Calculated properties

PBEsol run on Pb₅Cu₄Y₂ (#139) (remark: without LO-TO splitting) finished: highest Γ-point phonon frequency = 183 1/cm
rVV10 run on C₁₄H₁₄N₄O₆ (#2), at 3 GPa (remark: doubtful) finished: average electron effective mass = 3.12 m₀
LDA run on ZnRhCa₂O₆ (#12), at 2.5 GPa finished: magnetic moment = 0.19 μB/atom
r2SCAN run on Ge₃Si₄C₃ (#8), at 12 GPa (remark: doubtful: the k-mesh, or the interpolation on it, may be too coarse) finished: near-Fermi-level density of states (DOS, window half-width ≈ 0.2 eV) = 0.118 states/eV per atom
PET-OMat-S (machine-learned potential) run on PbRb₂Cl₄ (#12) (remark: doubtful: it relaxed to a cell whose proportions differ from the given one's by over 8%; without LO-TO splitting) finished: highest Γ-point phonon frequency = 202 1/cm
PBEsol run on CdBe₄Te₅ (#156) finished: average electron effective mass = 0.58 m₀
rev-vdW-DF2 run on GeSn₄S₇Se₃ (#156) finished: calculated E_g (direct) = 0.613 eV
r2SCAN run on monoclinic Pt₃Si finished: minimum first-shell distance around Pt = 2.341 Å, longest Pt–neighbour distance in the first coordination sphere = 3.144 Å
SevenNet-0 (machine-learned potential) run on MnHgMg₂Te₄ (#156) (remark: not the ground state) finished: polycrystalline shear modulus in the Voigt-Reuss-Hill approximation = 10.07 GPa, Young's modulus (Voigt–Reuss–Hill average) = 27.63 GPa, C11 = 50.71 GPa, C12 = 31.62 GPa, C13 = 26.94 GPa, C33 = 51.28 GPa
HSE06 run on Mn2CrGeS6 (R3) finished: magnetic moment = 1.02 μB/atom
WC run on Ni₂W (#139) finished: near-Fermi-level density of states (DOS, window half-width ≈ 0.2 eV) = 0.622 states/eV per atom, mean Fermi velocity ⟨v_F⟩ = 1.850 10⁵ m/s
SevenNet-l3i5 (machine-learned potential) run on Pd₂NiCo (#187) finished: minimum optical phonon frequency ω_min at the Γ point (imaginary modes negative) = 39.34 1/cm
PBEsol run on W2Pt2AlCu (P21/m), -2% biaxial strain in the (001) plane finished: calculated bandgap energy = 0.00 eV
MS1 run on NiSrSeO₆ (#149) finished: formation energy = -1.45 eV per atom
PBEsol run on In5Ga2As2Sb5 (R3m) finished: atomic volume = 31.1 Å3/atom
r2SCAN run on Ga₆Al₂Y (#191) finished: atomic volume = 18.3 Å3/atom
HSE06 run on CuCoO₄ (#65) finished: atomic volume = 9.2 Å3/atom
RS-DDH run on C₁₈H₄Cl₄As₄S₄ (#2), at 0.5 GPa finished: calculated E_g (direct) = 2.079 eV
PBEsol run on Mn2S3 (R-3c), -0.5% biaxial strain in the (0001) plane finished: magnetic moment = 0.00 μB/atom
r2SCAN run on Cd₅SSeTe₃ (#160), on the lattice of Hg5SSeTe3 finished: mean nearest-neighbour (NN) spacing = 2.711 Å, average nearest-neighbor distance at the 4-coordinate Cd site = 2.766 Å
r2SCAN50 run on SbSe₂ (#12) finished: calculated bandgap energy = 3.29 eV
PBEsol run on VSi4 (Im-3m) finished: atomic volume = 15.8 Å3/atom
PBEsol+DMFT run on Al₂NiV₂B₂ (#65) finished: long-time d-shell moment in the paramagnet (maximum over sites) = 0.261 μ_B, maximum short-time (τ = 0) d-shell moment = 1.821 μ_B, quasiparticle mass enhancement 1/Z = 1.262
vdW-DF3-opt1 run on NaCs₂AsF₆ (#225) finished: Poisson's ratio ν_H in the Hill approximation = 0.272, longitudinal acoustic velocity (polycrystalline average) = 3.966 km/s, polycrystalline transverse sound velocity = 2.221 km/s, elastic Debye temperature θ_D = 285.3 K
LDA run on Sn₂BiScPb₂O₉ (#65) (remark: doubtful: it includes the strain energy of another functional's geometry) finished: formation energy = -1.94 eV per atom
DD-PBE0 run on C₁₂H₁₀Cl₂HgN₂O₄ (#2), at 0.5 GPa finished: calculated bandgap energy = 4.79 eV
r2SCAN run on Ni₂Pt₂Co₃Fe₃ (#99) (remark: doubtful: it includes the strain energy of another functional's geometry) finished: formation energy = -0.16 eV per atom
PET-OMat-S (machine-learned potential) run on RuNbTa₂Zr₂ (#12) finished: polycrystalline shear modulus in the Voigt-Reuss-Hill approximation = 56.19 GPa, Young's modulus (Voigt–Reuss–Hill average) = 151.1 GPa, Poisson's ratio ν_H in the Hill approximation = 0.344, longitudinal acoustic velocity (polycrystalline average) = 4.749 km/s, polycrystalline transverse sound velocity = 2.314 km/s, elastic Debye temperature θ_D = 287.7 K
GFN1-xTB (tight binding) run on SiGe8C (R3m) finished: atomic volume = 21.8 Å3/atom
r2SCAN-L run on Cu₄RhTi (#216) finished: formation energy = -0.17 eV per atom
v2-sregTM run on SrSnZr2O6 (R3) finished: average electron effective mass = 1.90 m₀
rVV10 run on C₁₈H₁₂IN₃O₃ (#2) finished: atomic volume = 10.4 Å3/atom